Calculations on the (100) surface of η2-AlCu in C2/m (4.0 Å film) with r2SCAN yield a workfunction of 4.4 eV.
With LDA, we obtain for a 2D sheet of monoclinic ZrTiSe4 in #10 (N = 2 layers) a workfunction of 5.5 eV.
Measurements on HfN (Fm-3m) find a Poisson's ratio of 0.25 (cubic) and a Debye temperature of 291 K (NaCl type, 298 K, diffraction, X-ray Debye-Waller factors). Calculations on rock-salt HfN in #225 with PBEsol yield a ν_H of 0.257, a polycrystalline longitudinal sound velocity of 6.070 km s⁻¹, a S-wave velocity of the polycrystalline material of 3.469 km s⁻¹ and a θ_D from elastic constants of 511.1 K.
Calculations on orthorhombic MnNi2Ge2(001) surface in #63 (14.4 Å thin film) with r2SCAN (remark: doubtful) yield a DOS within ~0.2 eV of E_F of 1.366 states/eV per atom.